Simulation summary

At the DFT (r2SCAN) level, CaSc$_{3}$Se$_{4}$ (#123) shows a closest Sc–Se contact distance of 2.66 Å and a closest Ca–Se contact distance of 2.79 Å.
According to DFT (r2SCAN), RbLiBeCl$_{4}$ (#11) has a closest Be–Cl contact distance of 2.00 Å, a closest Li–Cl contact distance of 2.35 Å and a closest Rb–Cl contact distance of 3.29 Å.
At the DFT (r2SCAN) level, InW4Se8 (F-43m) shows a closest W–Se contact distance of 2.48 Å and a closest In–Se contact distance of 2.54 Å.
According to DFT (r2SCAN), La$_{3}$RhSn (#62) has a closest La–Rh contact distance of 2.62 Å and a closest La–Sn contact distance of 3.40 Å.
At the DFT (r2SCAN) level, Sr$_{3}$Pd$_{2}$Pt$_{7}$ (#166) shows a closest Pd–Pt contact distance of 2.70 Å, a d$_{NN}$(Pt–Pt) of 2.72 Å, a closest Sr–Pt contact distance of 3.13 Å and a closest Sr–Pd contact distance of 3.15 Å.
At the r2SCAN+rVV10 level, C24H26N8 (P-1) shows a closest C–H contact distance of 1.08 Å and a closest C–N contact distance of 1.32 Å.
According to DFT (r2SCAN), Rh$_{2}$IrTe$_{6}$ (#12) has a closest Rh–Te contact distance of 2.61 Å and a closest Ir–Te contact distance of 2.67 Å.
According to DFT (r2SCAN), K3MgIr2O9 (P63/mmc) has a closest Ir–O contact distance of 1.84 Å, a closest Mg–O contact distance of 2.07 Å and a closest K–O contact distance of 2.82 Å.
According to r2SCAN+rVV10, Ca$_{6}$P$_{3}$O (#36) has a closest Ca–O contact distance of 2.21 Å and a closest Ca–P contact distance of 2.83 Å.
At the DFT (r2SCAN) level, La2Cu3Ga5 (Ibam) shows a closest Cu–Ga contact distance of 2.45 Å and a closest La–Ga contact distance of 3.15 Å.
According to r2SCAN+rVV10, CsCmS4 (P4/nbm) has a d$_{NN}$(S–S) of 2.10 Å, a Cm–S nearest-neighbor distance of 2.90 Å and a closest Cs–S contact distance of 3.57 Å.
According to r2SCAN+rVV10, C13H9F4I2NOS (P21) has a closest H–N contact distance of 1.02 Å, a closest C–H contact distance of 1.08 Å, a closest C–F contact distance of 1.33 Å, a d$_{NN}$(C–C) of 1.38 Å, a closest O–S contact distance of 1.51 Å and a closest C–I contact distance of 2.07 Å.